Formula & Space group & System & Theory & Remark & ⁶⁹Ga isotropic hyperfine coupling [MHz] & ⁶⁹Ga anisotropic hyperfine parameter b (A∥ = a + 2b) [MHz] \\
\hline
cubic GaP & - & nitrogen–silicon complex (N$_{P}$–Si$_{Ga}$), charge 0, spin 1/2, about Cs symmetry, nucleus: Ga with 4 P at 2.35 to 2.42 Å, 4.08 Å from the atom with the most spin & HSE06 & probably depends on the cell's size; rough, as it's sensitive to the k-mesh; the isotropic part lacks core polarization & 82.3 & 2.78 \\
wurtzite GaN & P6$_3$mc, No. 186 & boron–scandium complex (B$_{Ga}$–Sc$_{Ga}$), charge +1, spin 1/2, about Cs symmetry, nucleus: Ga with 4 N at 1.92 to 2.03 Å, 5.22 Å from the atom with the most spin, mean of 2 alike & DD-PBE0 on HSE06 geometries & the isotropic part lacks core polarization & -10.1 & 0.88 \\